Compound  Space group  Case  Theory  Remark  Result
OH-terminated amorphous SiO2 (4.1 OH nm⁻²)  -  (benzene)(1,3-cyclohexadiene)ruthenium adsorbed, supercell area of 1.45 nm²  r2SCAN+rVV10  one patch of a glass that a learned potential made; the slab has a lower form  minimum C(molecule)–H(surface) distance 2.11 Å; Bader charge of the adsorbate 0.08 e
TaC  Fm-3m  Pt on Ta's site  PBEsol on r2SCAN geometries  not checked against measurements  solution energy of Pt relative to bulk Pt and bulk Ta 5.39 eV